Calculated properties

gas-phase ion-pair formation e⁻ + CoCp(C2H4)2 → Co(C2H4)2⁺ + Cp⁻ + e⁻
functional: B2GP-PLYP-D3(BJ)//ωB97X-D3(BJ)
remark: not checked against measurements
Eth (thermochemical, 0 K): 7.99 eV

the gas-phase dissociative electron attachment e⁻ + Si(nPr)(OMe) → Si(nPr) + OCH3⁻
functional: ωB97M-V//ωB97X-D3(BJ)
remark: not checked against measurements
Eth (thermochemical, 0 K): 3.24 eV

SiHClBr + Br⁺ + 2e⁻ channel in the electron ionization of gas-phase SiHClBr2
functional: B2GP-PLYP-D3(BJ)//ωB97X-D3(BJ)
remark: not checked against measurements
Eth (thermochemical, 0 K): 15.54 eV

the gas-phase dissociative ionization e⁻ + SnMe3(NCO) → SnMe3⁺ + NCO + 2 e⁻
functional: B2GP-PLYP-D3(BJ)//ωB97X-D3(BJ)
remark: not checked against measurements
Eth (thermochemical, 0 K): 10.62 eV

dissociative electron attachment to gas-phase RhCl(OH) producing RhCl⁻ and OH
functional: ωB97M-V//ωB97X-D3(BJ)
remark: not checked against measurements; spin-contaminated
Eth (thermochemical, 0 K): 1.40 eV

the gas-phase dissociative ionization e⁻ + GaH(OtBu) → Ga(OtBu) + H⁺ + 2 e⁻
functional: r2SCAN-D4//ωB97X-D3(BJ)
remark: not checked against measurements
Eth (thermochemical, 0 K): 14.82 eV

the gas-phase dissociative electron attachment e⁻ + AlMe2(NH3) → AlMe2⁻ + NH3
functional: PBE0-D3(BJ)//ωB97X-D3(BJ)
remark: not checked against measurements
Eth (thermochemical, 0 K): 0.09 eV

CH3CF2 + H⁻ channel of DEA to gaseous CH3CHF2, parent molecule: 1,1-difluoroethane
functional: PBE0-D3(BJ)//ωB97X-D3(BJ)
remark: not checked against measurements
Eth (thermochemical, 0 K): 3.49 eV

gas-phase dissociative electron attachment e⁻ + Al(EtCp)Me2 → AlMe2 + EtCp⁻
functional: PBE0-D3(BJ)//ωB97X-D3(BJ)
remark: not checked against measurements
Eth (thermochemical, 0 K): 1.65 eV

gas-phase dissociative electron attachment e⁻ + MgCp(NHMe) → Mg(NHMe)⁻ + Cp
functional: B2GP-PLYP-D3(BJ)//ωB97X-D3(BJ)
remark: not checked against measurements
Eth (thermochemical, 0 K): 2.59 eV

gas-phase ion-pair formation e⁻ + HfCl(OMe) → HfCl⁺ + OCH3⁻ + e⁻
functional: PBE0-D3(BJ)//ωB97X-D3(BJ)
remark: not checked against measurements; the spin-orbit correction may lower a closed shell slightly too much
Eth (thermochemical, 0 K): 10.70 eV

gas-phase dissociative ionization e⁻ + SiCl2(OEt) → SiCl2 + OEt⁺ (rearranged) + 2 e⁻
functional: CCSD(T)//ωB97X-D3(BJ)
remark: not checked against measurements
Eth (thermochemical, 0 K): 9.38 eV

gas-phase ion-pair formation e⁻ + SnCl3(acac) → SnCl3⁻ + acac⁺ (rearranged) + e⁻, acac: acetylacetonato
functional: PBE0-D3(BJ)//ωB97X-D3(BJ)
remark: not checked against measurements
Eth (thermochemical, 0 K): 7.34 eV

the gas-phase dissociative electron attachment e⁻ + LaH(vinyl)2 → LaH(vinyl)⁻ + C2H3
functional: ωB97M-V//ωB97X-D3(BJ)
remark: not checked against measurements
Eth (thermochemical, 0 K): 2.83 eV

the gas-phase dissociative ionization e⁻ + CF3COMe → CH3C(O)CF2 + F⁺ + 2 e⁻, parent molecule: 1,1,1-trifluoroacetone
functional: ωB97M-V//ωB97X-D3(BJ)
Eth (thermochemical, 0 K): 22.36 eV

gas-phase dissociative ionization e⁻ + SnHMe → SnMe⁺ + H + 2 e⁻
functional: CCSD(T)//ωB97X-D3(BJ)
remark: not checked against measurements
Eth (thermochemical, 0 K): 9.38 eV

MoFCl2 + F⁻ channel of DEA to gaseous MoF2Cl2
functional: PBE0-D3(BJ)//ωB97X-D3(BJ)
remark: not checked against measurements
Eth (thermochemical, 0 K): 1.31 eV

gas-phase dissociative ionization e⁻ + AlMe2(OSiH3) → AlMe2⁺ + SiH3O + 2 e⁻
functional: ωB97M-V//ωB97X-D3(BJ)
remark: not checked against measurements
Eth (thermochemical, 0 K): 11.94 eV

gas-phase dissociative electron attachment e⁻ + IrCp(PF3) → IrCp⁻ + PF3
functional: B2GP-PLYP-D3(BJ)//ωB97X-D3(BJ)
remark: not checked against measurements; a ground state's spin is unsure
Eth (thermochemical, 0 K): 1.89 eV

gas-phase dissociative ionization e⁻ + InMeEt → InMe⁺ + C2H5 + 2 e⁻
functional: r2SCAN-D4//ωB97X-D3(BJ)
remark: not checked against measurements
Eth (thermochemical, 0 K): 8.10 eV

gas-phase dissociative ionization e⁻ + SnHEt2 → SnHEt⁺ + C2H5 + 2 e⁻
functional: PBE0-D3(BJ)//ωB97X-D3(BJ)
remark: not checked against measurements
Eth (thermochemical, 0 K): 9.29 eV

gas-phase dissociative electron attachment e⁻ + Zr(iPr)(OMe)3 → Zr(OMe)3 + iPr⁻
functional: ωB97M-V//ωB97X-D3(BJ)
remark: not checked against measurements
Eth (thermochemical, 0 K): 2.95 eV

SeOF2 + O⁻ channel of DEA to gaseous SeO2F2
functional: CCSD(T)//ωB97X-D3(BJ)
remark: not checked against measurements
Eth (thermochemical, 0 K): 0.84 eV

electron-impact ion-pair formation from gas-phase SiH2FCl giving SiH2Cl⁺ and F⁻
functional: CCSD(T)//ωB97X-D3(BJ)
remark: not checked against measurements
Eth (thermochemical, 0 K): 11.13 eV

the gas-phase dissociative ionization e⁻ + SiHBr → SiBr + H⁺ + 2 e⁻
functional: ωB97M-V//ωB97X-D3(BJ)
remark: not checked against measurements
Eth (thermochemical, 0 K): 16.57 eV

ion-pair dissociation of gaseous CrI into Cr⁺ and I⁻ by electron impact
functional: PBE0-D3(BJ)//ωB97X-D3(BJ)
remark: not checked against measurements
Eth (thermochemical, 0 K): 6.70 eV

the gas-phase dissociative ionization e⁻ + Ni(CO)4 → Ni(CO)3⁺ + CO + 2 e⁻
functional: B2GP-PLYP-D3(BJ)//ωB97X-D3(BJ)
remark: not checked against measurements; the double hybrid and the other functionals disagree
Eth (thermochemical, 0 K): 11.23 eV

gas-phase ion-pair formation e⁻ + Ru(allyl)I(CO)3 → Ru(allyl)(CO)3⁺ + I⁻ + e⁻
functional: B2GP-PLYP-D3(BJ)//ωB97X-D3(BJ)
remark: not checked against measurements
Eth (thermochemical, 0 K): 6.49 eV

the gas-phase dissociative ionization e⁻ + ZrCl3(OPh) → ZrCl3⁺ + OPh + 2 e⁻
functional: r2SCAN-D4//ωB97X-D3(BJ)
remark: not checked against measurements
Eth (thermochemical, 0 K): 11.87 eV

electron-impact ion-pair formation from gas-phase CuFCl giving CuF⁺ and Cl⁻
functional: PBE0-D3(BJ)//ωB97X-D3(BJ)
remark: not checked against measurements
Eth (thermochemical, 0 K): 9.77 eV

reaction SnCl3(OH)(g) + e⁻ → SnCl3(g) + OH⁻(g)
functional: CCSD(T)//ωB97X-D3(BJ)
remark: not checked against measurements
Eth (thermochemical, 0 K): 1.94 eV

gas-phase ion-pair formation e⁻ + Si(NMe2)(OMe)3 → Si(NMe2)(OMe)2⁺ + OCH3⁻ + e⁻
functional: PBE0-D3(BJ)//ωB97X-D3(BJ)
remark: not checked against measurements
Eth (thermochemical, 0 K): 9.28 eV